- bixbyite In2O3 (Ia-3), Mn on In's site, charge 0, spin 2, on the In site with 6 O at a mean 2.19 Å, about C2 symmetry, nucleus: In with 6 O at 2.14 to 2.20 Å, 3.39 Å from the atom with the most spin, mean of 2 alike: HSE (remark: the isotropic part lacks core polarization) isotropic hyperfine coupling constant a_iso for ¹¹⁵In 9.37 MHz, ¹¹⁵In anisotropic HF coupling A_aniso (A∥ = A_iso + 2A_aniso) 0.51 MHz
- amorphous SiBCN with 8% H and one added Ga atom, net charge +3, Fermi energy at midgap, cell average over ground-state sites: DD-PBE0 on r2SCAN geometries (remark: not checked against measurements; the glass is a bond-switching model; the guest binds to a flaw of the glass in some cells; the glass settled further in some cells) formation energy with μ_Ga set to the energy of an isolated Ga atom -0.59 eV
- zincblende GeSi, substitutional O on the Ge site (OGe), host modeled as ordered, neutral charge state, relaxed off-site geometry similar to O_i + neighboring vacancy, 1E20 defects/cc: r2SCAN + T-matrix and Boltzmann transport (remark: this method missed its lab check; the real, disordered material conducts heat much less well) phonon thermal conductivity degradation (T = 300 K) 76 %, 300 K thermal resistivity rise due to defects 25 m K/kW
- Ruddlesden-Popper Ba3Zr2O7, (001) film at +2% biaxial strain, space group Cmcm, the ideal Ruddlesden-Popper cell's axes a ≤ b, single domain at 0 K and fixed strain: GGA-PBEsol (remark: not checked against measurements) directionally averaged static relative permittivity εr 90.9, static dielectric constant εs normal to the film plane 22.8, total (electronic + ionic) dielectric constant along a 125, total (electronic + ionic) dielectric constant along b 125, static permittivity parallel to the c axis 22.8
- AlNi (Pm-3m), suspended 2.14 nm diameter [100]-oriented nanowire, wire stoichiometry Al44Ni44, 88 atoms in the 1D unit cell: RPBE on rescaled r2SCAN geometries (remark: this method missed its lab check on elements' work functions) workfunction ϕ 4.36 eV
- gas-phase reaction Ir(acac)(C4H6) → Ir(acac) + butadiene, C4H6: butadiene, acac: acetylacetonato: a collision-limit estimate on CCSD(T)//PBE0-D3(BJ) (remark: not checked against measurements) upper limit of log10 k∞ (k∞ in s⁻¹) at 200 °C -25.2, upper limit of log10 k∞ (k∞ in s⁻¹) at 300 °C -17.3, upper limit of log10 k∞ (k∞ in s⁻¹) at 400 °C -11.8
- β-Si3N4(0001) with 6.0 NH2 and 6.0 NH per nm², O atom (in C13H17HfO; bonded to C and Hf; accepting an H bond from N) of the adsorbed product of the step N-H* + Hf(MeCp)2Me(OMe) → N-Hf(MeCp)2(OMe)* + CH4, coverage 0.67 per nm²: r2SCAN+rVV10 (remark: the product may have lower forms) d_O-C 1.40 Å, d_O-Hf 1.96 Å, acceptor···H separation in the H bond accepted from N–H 2.22 Å, height along the surface normal, measured from the adsorbate-free slab's topmost heavy atom 2.2 Å
- amorphous WO3 surface (4.1 OH nm⁻²) representing the native oxide on W compared with the amorphous HfO2 surface (6.7 OH nm⁻²), initial uptake of tetrakis(dimethylamido)hafnium after the inhibitor butanethiol (100 Pa; a layer with a one-molecule gap in each cell wherever it stays), precursor gas at 10 Pa: transition-state theory on optB88-vdW//r2SCAN+rVV10 (no better than guessing on published processes) (remark: r2SCAN+rVV10 missed its lab check on sticking probabilities; first steps on ideal surfaces, not a film's selectivity; one patch of a glass that a learned potential made; this approach missed its lab check on selectivity; uptake on HfO2 is rough; uptake on oxidised W is rough) lg of the uptake rate on surface-oxidised W relative to that on HfO2, at 150 °C 0.0, lg of the uptake rate on surface-oxidised W relative to that on HfO2, at 250 °C 0.0, lg of the uptake rate on surface-oxidised W relative to that on HfO2, at 350 °C 0.4
- dissociative electron capture by AgS yielding Ag⁻ + S in the gas phase: ωB97M-V//ωB97X-D3(BJ) (remark: not checked against measurements; unsure, as CCSD(T) disagrees) minimum energy thermochemically required for the reaction at 0 K 1.33 eV
- *Mo(NH2)(HF)F3 → *Mo(NH2)F3 + *HF on β-Mo2N(001) (Mo/N-terminated): rev-vdW-DF2 transition-state Mo–F bond length for the bond being broken 3.49 Å, rigid-slab imaginary frequency at the first-order saddle point, given as a positive number 32 cm^-1, q_Bader(ads) at the TS -1.23 e, ΔZPE‡ (forward) -0.01 eV
- zinc-blende BP (F-43m), As on B's site: HSE double donor level (+2/+1) above Ev 1.00 eV, double donor level (+2/+1) below Ec 0.96 eV, donor level (+1/0) above Ev 1.47 eV, donor level (+1/0) below Ec 0.49 eV
- pristine Cu(111), trichloro(cyclopentadienyl)hafnium adsorbed, 0.88 nm² supercell, gas pressure 10 Pa: transition-state theory on rev-vdW-DF2//r2SCAN+rVV10 (remark: this method missed its lab check on desorption) log₁₀ of the equilibrium fractional surface coverage of the undissociated molecule at 250 °C, reactions excluded -8.2
- amorphous TiO2 with 4.1 OH per nm², HfCl4 adsorbed on a full inhibitor layer of trimethoxy(propyl)silane (bound by Si(nPr)(OMe)3 + H* → SiC5H13O2* + CH4O; 2.0 per nm²), less one molecule per cell,, 1.46 nm² cell: rev-vdW-DF2//r2SCAN+rVV10 (remark: not checked against measurements; one patch of a glass that a learned potential made) adsorption energy of the intact molecule, negative when bound -1.50 eV
- amorphous InGaZnO4 (cooled at 3 K/ps), In atom (with a share of the trapped electrons; neighbours O at 2.10, 2.21, 2.22 and 2.24 Å; nearest metal In at 2.80 Å; 4.08 Å from the defect) at interstitial H (charge -1; as a hydroxyl; nearest metals Ga at 2.4 Å, Ga at 2.5 Å, Zn at 2.5 Å, Ga at 2.6 Å and In at 2.7 Å): LAK on r2SCAN geometries (remark: such values missed their lab check, which had only other elements; a learned potential made the glass; metals trap two of the electrons, and in HSE06 such forms are almost never as stable as charge +1; includes a lasting rearrangement of the glass; the sign means little, as η is near 1) ¹¹⁵In NMR quadrupolar coupling parameter C_Q -247 MHz, EFG asymmetry parameter η 0.91
- gaseous YFCl2, name: dichlorofluoroyttrium: binary-encounter-Bethe (BEB) theory on Hartree-Fock orbitals with an ωB97M-V threshold (remark: not checked against measurements; Hartree-Fock's electronic state may differ from DFT's) 12 eV total electron ionisation (EI) cross-section 0.0422 Å², 15 eV total electron ionisation (EI) cross-section 1.31 Å², 20 eV total electron ionisation (EI) cross-section 3.90 Å², 30 eV total electron ionisation (EI) cross-section 7.25 Å², 50 eV total electron ionisation (EI) cross-section 10.0 Å², 70 eV total electron ionisation (EI) cross-section 10.7 Å²
- methylated a-SiO2 (SiOCH model) with 2.8 Si-CH3 and 1.4 OH per nm², reaction O-[C3H9Si]* + Ir(acac)3 → O-Ir(acac)2* + [C3H9Si]acac (Ir(acac)3 = tris(acetylacetonato)iridium) at a full inhibitor layer of (dimethylamino)trimethylsilane (bound by SiMe3(NMe2) + H* → SiC3H9* + C2H7N; 0.7 per nm²), cell footprint 1.45 nm²: optB88-vdW//r2SCAN+rVV10 (remark: not checked against measurements; crowded by its periodic images; from a constrained structure, not a true saddle; one patch of a glass that a learned potential made; the slab may have a lower form) activation energy from the adsorbed state 4.24 eV
- reaction cyclo[CCCHCHCHCH]* → CHCHCHCHCC* on Si-terminated tetragonal WSi2(112): harmonic transition-state theory on rev-vdW-DF2 (remark: this method missed its lab check on barriers; the surface itself rearranges) lg(k_fwd/s⁻¹) at 200 °C -3.5, lg(k_fwd/s⁻¹) at 300 °C -0.7, lg(k_fwd/s⁻¹) at 400 °C 1.3, log10 of the reverse rate constant in s⁻¹ at 300 °C 4.8
- B at the coincidence interface of Ru(0001) with Al-terminated α-Al2O3(0001), one solute atom per 0.76 nm², matched at 3:1 surface cells, rotated by 30°, Al2O3 strained by -1.6% and -1.6%: r²SCAN (remark: not checked against measurements; an idealized interface, with no sites tried inside the Al2O3; the cell's two interfaces act on each other across the thin layer; a lower structure may exist) E_seg at the most stable segregation site, relative to an interstitial site in bulk Ru (negative if bound) -0.37 eV
- pristine W(110), reaction MoCl5 → MoCl4* + Cl* at a full inhibitor layer of methanesulfonic acid (bound by MeSO3H → CH3SO3* + ½ H2; 6.1 per nm²), 1.48 nm² supercell, gas pressure 10 Pa: transition-state theory on r2SCAN+rVV10 (remark: not checked against measurements; each molecule is taken to wait as the bound ion; from a constrained structure, not a true saddle; the adsorbed precursor is ionized, so this holds only at about one per cell; with estimated vibrations) log10 of the frequency factor for reaction of the adsorbed molecule in s⁻¹ at 400 °C 11.4, log10 of the surface reaction rate constant relative to the adsorbed state, k in s⁻¹, T = 400 °C -22.4
- symmetrical tilt grain boundary (22-45)[1-100] in hcp zirconium: r²SCAN (remark: not checked against measurements; r2SCAN puts another bulk phase lower; the work of separation may be too high; may not be converged; may depend on the cell's size; the boundary is a wide layer) work of separation of the interface 3.20 J/m2
- aqueous equilibrium [Ce(H2O)9]⁴⁺ + C3H2O4²⁻ ⇌ [Ce(C3H3O4)(OH)(H2O)6]²⁺ + 2 H2O, ligand, in any protonation state: malonate: ωB97M-V/C-PCM//B3LYP-D4 with no outer waters (remark: the same calculation in ωB97M-V/SMD missed its lab check) log10 of the complex formation constant at 25 °C 49.1
- the gas-phase ion-pair formation e⁻ + CFClI2 → CFClI⁺ + I⁻ + e⁻: PBE0-D3(BJ)//ωB97X-D3(BJ) (remark: not checked against measurements) minimum energy thermochemically required for the reaction at 0 K 6.72 eV
- dissociative electron attachment to gas-phase AlCl yielding Cl⁻ and Al: B2GP-PLYP-D3(BJ)//ωB97X-D3(BJ) (remark: not checked against measurements) minimum energy thermochemically required for the reaction at 0 K 1.64 eV
- a-Al2O3 with an OH site density of 7.2 sites/nm², RuO4 adsorbed, 1.11 nm² supercell, gas pressure 10 Pa: transition-state theory on rev-vdW-DF2//r2SCAN+rVV10 (remark: not checked against measurements; includes a surface proton's move; one patch of a glass that a learned potential made; the slab has a lower form) log₁₀ of the equilibrium fractional surface coverage of the undissociated molecule at 250 °C, reactions excluded -6.2
- layered hexagonal GaN alloyed with Mg and Hf (12.5% and 12.5% of the cation sublattice, respectively), flat layers imposed, cell and ions relaxed to zero stress, single Ga36Mg6Hf6N48 SQS cell: HSE06 on r2SCAN+rVV10 geometries (remark: not checked against measurements) ΔEv relative to wurtzite (anion alignment) 0.44 eV, conduction band minimum relative to that of the wurtzite phase, anion-aligned 0.08 eV
- monoclinic HfO2, Ru interstitial defect (Ru_i), defect charge +1, electron spin 1/2, point symmetry close to Ci: PBEsol on HSE06 geometries total spin population on the Hf atoms 0.00 electrons, total spin population on the O atoms 0.20 electrons, total spin population on the Ru atoms 0.80 electrons
- Ru(CO)4(g) → Ru(s) + 4 CO(g): ωB97M-V with measured sublimation enthalpies (remark: this method missed its lab check) heat of reaction at 298 K (ΔH) 0.10 eV
- Sc(CH3C(O)CHC(CH2)O) adsorbed on Sc/Si-terminated ScSi(010) (axes c < a < b): RPBE//rev-vdW-DF2 (remark: the same calculation in rev-vdW-DF2 missed its lab check) energy of formation from Sc(s), CH4(g), H2O(g) and H2(g) 4.29 eV
- coherent epitaxial Zn film on Rh(100): r2SCAN+rVV10 (remark: this method missed its lab check on wetting) energy change per atom on transferring metal from its unstrained bulk to monolayer 1 (negative when it wets) -1.13 eV, incremental formation energy per atom of layer 2 vs. unstrained bulk metal 0.07 eV, incremental formation energy per atom of layer 3 vs. unstrained bulk metal 0.05 eV, Δγ for the first monolayer, bulk-metal reference -2.53 J/m2, adsorption energy per atom of the first monolayer, free-atom reference (positive = exothermic) 2.82 eV, energy per atom for the first ML to go subsurface, under the outermost substrate layer 0.55 eV
- atomic I adlayer on Pt(111), 1.29 nm² of surface per periodic cell: rev-vdW-DF2 work function at an adsorbate density of 5.4 nm⁻² 4.80 eV, mean atoms-in-molecules (Bader) net charge per adsorbate at 5.4 per square nanometre 0.04 e, work function at an adsorbate density of 6.2 nm⁻² 4.89 eV, mean atoms-in-molecules (Bader) net charge per adsorbate at 6.2 per square nanometre 0.03 e, work function at an adsorbate density of 7.0 nm⁻² 5.02 eV, mean atoms-in-molecules (Bader) net charge per adsorbate at 7.0 per square nanometre 0.03 e
- gas-phase reaction AlMe2(CF3) → AlMe(CF3) + Me: a collision-limit estimate on r2SCAN-D4//PBE0-D3(BJ) (remark: not checked against measurements) upper limit of log10 k∞ (k∞ in s⁻¹) at 200 °C -18.0, upper limit of log10 k∞ (k∞ in s⁻¹) at 300 °C -11.8, upper limit of log10 k∞ (k∞ in s⁻¹) at 400 °C -7.4
- the gas-phase dissociative electron attachment e⁻ + GeMeCl → GeMe⁻ + Cl: r2SCAN-D4//ωB97X-D3(BJ) (remark: not checked against measurements) minimum energy thermochemically required for the reaction at 0 K 3.23 eV